{"compound": "Cd6TeSe5", "space_group": "P1", "method": "r²SCAN", "remark": "doubtful: it includes the strain energy of another functional's geometry", "formation energy referenced to the P3121 phases of CdTe and CdSe [meV atom⁻¹]": 9.140}